Calculated properties

LDA run on Ca4Bi2O (space group I4/mmm) finished: volume = 24.9 Å³ per atom
PBEsol run on zeta′-Au5Sn, neutral Sn-on-Au antisite (next to 9 Au and 3 Sn), tin-rich, 24 atoms/cell (remark: doubtful) finished: formation energy = 0.26 eV
SevenNet-0+D3(BJ) (machine-learned potential) run on Cs6KRbBr4I4 (space group C2/m) (remark: doubtful: it relaxed to a cell whose proportions differ from the given one's by over 8%) finished: formation energy = -1.91 eV per atom
PBEsol run on PdSeS (space group P21/c), neutral Se monovacancy, supercell size: 24 atoms finished: mean outward shift of the defect site's first shell of neighbours = -0.181 Å, largest shift of a host atom = 0.548 Å
r2SCAN+D3(BJ) run on Sc2SbAsSe4Te2 (space group Pm) finished: electron effective mass = 0.52 electron masses
PBEsol run on NaCoOTe (space group R3m), (11-20) surface, 6.5 Å film (remark: doubtful: the cells may differ in a second way, such as a distortion that only some of them made, so their differences needn't come from the stated change) finished: surface energy = 0.07 J/m²
PBE+D3 run on CdZnSeTe (space group R3m), (11-20) surface, 4.3 Å thick film finished: ionization energy = 5.59 eV
RPBE run on VSe2, Nb on the vanadium site in a sheet, biaxial strain ε∥ = +1.5%, Nb doping level 25% (remark: not the ground state; doubtful) finished: work function = 4.81 eV
SevenNet-l3i5 (machine-learned potential) run on CuBi2 (space group I4/mcm), (101) surface, 6.6 Å thick film finished: surface energy = 0.26 J/m²
PBE+D3(BJ) run on 1T-HfS2 (space group P-3m1), nanosheet, 1 ML finished: electron effective mass = 0.41 electron masses
r²SCAN run on Hf2V2CN3 (space group C2/m), (010) surface, 4.6 Å thick film finished: work function = 3.58 eV
PBEsol run on Pb5SSe4 (space group I4/mmm), (110) surface, 9.1 Å film finished: electron affinity = 3.76 eV
WC run on face-centered cubic Cu, (110) surface, 6.2 Å thick film finished: density of states within about 0.2 eV of the Fermi level = 0.273 states/eV per atom
PBEsol run on alpha-LiGaO2 (space group R-3m), (11-20) surface, 7.2 Å thick film finished: electron affinity = 3.19 eV
WC run on body-centered cubic Rb, neutral vacancy, supercell size: 32 atoms finished: density of states within about 0.4 eV of the Fermi level = 0.657 states/eV per atom
PBE+D3(BJ) run on NbW3S5Se3 (space group Cm), neutral Se-on-S antisite (site 2 of 5), 24-atom cell, from the pure elements finished: formation energy = 0.60 eV
PET-MAD-S 1.6 (machine-learned potential) run on Ba3Ge2 (space group P43212) finished: volume = 34.0 Å³ per atom
r²SCAN run on TiVO4 (space group Pmn21), (100) surface, 7.3 Å film (remark: doubtful: it includes the strain energy of another functional's geometry) finished: surface energy = 1.53 J/m²
PBEsol run on BaSrTi2O6 (space group Amm2), N on the O site (site 1 of 4), 1-in-18 replacement finished: substitution energy = 5.15 eV
PBEsol run on Lu4SO5 (space group C2) finished: static dielectric constant = 18.0
PBE run on CdGeN2 (space group R3m), (11-20) surface, 10.0 Å thick film finished: ionization energy = 5.09 eV
HSE06 run on Cs2AgBiF6 (space group Fm-3m) finished: calculated widest gap near the Fermi level = 4.264 eV, calculated gap between filled and empty levels = 4.264 eV
PBE run on WMoO4 (space group Cm), nanosheet, 2-layer stack finished: electron affinity = 5.41 eV
r²SCAN run on In2AsSb (space group P3m1), neutral Sb-on-As antisite, supercell size: 36 atoms finished: calculated gap between filled and empty levels = 0.000 eV
vdW-DF-cx run on PbBrI (space group R3m), nanosheet, 2-layer stack finished: calculated band gap = 2.51 eV
rSCAN run on Hf3ZrO8 (space group Pmm2), neutral O monovacancy (site 6 of 6), supercell size: 24 atoms finished: calculated widest gap near the Fermi level = 2.651 eV, calculated gap between filled and empty levels = 1.491 eV
PBEsol run on Ba4Te3S (space group Pm-3m) finished: hole mass (harmonic mean over directions) = 0.382 m_e, highest zone-centre vibration of the computed cell = 119.0 cm⁻¹, energy of mixing from BaS and BaTe in the Fm-3m structure = 61.00 meV/atom
PBEsol run on LuZrPt3Au (space group Cm) (remark: doubtful: it includes the strain energy of another functional's geometry) finished: energy of mixing from LuZrAu4 and LuZrPt4 in the C2/m structure = -52.16 meV/atom
r²SCAN run on Pt2SiGe (space group Pmc21) finished: calculated band gap = 0.00 eV
PBE run on MnP-type NiSi (space group Pnma), (100) surface, 10.3 Å thick film finished: density of states within about 0.2 eV of the Fermi level = 0.386 states/eV per atom
r2SCAN+D3(BJ) run on Ba2Ag2PBi (space group P-6m2), (11-20) surface, 7.1 Å thick film finished: calculated band gap = 0.18 eV
PBE+D3(BJ) run on Cs2Pb2I5Br (space group I4/mmm) (remark: doubtful: it includes the strain energy of another functional's geometry) finished: energy of mixing from CsPbBr3 and CsPbI3 in the Pm-3m structure = 2.595 meV/atom